Calculated properties

Within PBEsol+DMFT, ordered Mg₁.₅Hg₀.₅MnSe₃ [P3m1, no. 156] (in the unit cell of Mg₃Mn₂HgS₆) is found to have a calculated band gap of 1.43 eV.